Calculated properties

O at an interstitial site in amorphous InGaZnO4 formed by cooling at 3 K/ps, at a site where it rests at charge 0 as a peroxide ion, with O bonded to Ga at 2.01 Å, In at 2.19 Å, In at 2.30 Å, and O bonded to Zn at 1.96 Å, In at 2.42 Å; hybrid DFT (HSE06) (remark: a learned potential made the glass; not checked against measurements, and a related check on crystals missed; a single hole may be bound too weakly; one site in one model); effective U of the defect: -0.41 eV